Simulation summary

Crystal	Space group	Theory	Result
Rh(111) covered with a layer of Cu3Rh	-	RPBE	d-band centre -2.04 eV; lowest exchange energy with the second layer 0.42 eV
Nb4FeP	P4/mcc, tetragonal	r²SCAN	density 8.02 g/cm³; energy above competing phases 131 meV/atom; cohesive energy 5.99 eV/atom; states at Fermi level 0.80 per eV per atom
Ti3IrGa5	P-62m, hexagonal	r²SCAN	largest atomic moment 0.37 μB; magnetisation 0.00 T; size of the spin polarisation at Fermi level 0.0 %; lead of parallel spins over the best other order -6.9 meV per magnetic atom
ordered GeSe0.5S0.5	P21/m, monoclinic	r²SCAN+rVV10	net magnetic moment 0.00 μB/atom